fluorite-type PtSn2 [Fm-3m] (-1% biaxial strain in the (111) plane) was studied in hybrid DFT (HSE06), where its calculated band gap equals 0.00 eV.
Within DFT (LDA), tetragonal Pb₄S₂SeTe [I4̄m2] (pressurized to 1.5 GPa) is found to have a volume of 26.5 Å3/atom.
Within HISS+SOC, rhombohedral Hg₃Zn₂Te₅ [R3m] is found to have a calculated band gap of 0.52 eV.
InVO4 [I41/a] (on the lattice of ScVO4) was studied in HISS, where its calculated band gap equals 4.10 eV.